Simulation summary

Task: estimate the DFT-LDA result for tetragonal CuAgAl2Te4 in I-4, no. 82.
Answer: volume 27.4 Å³ per atom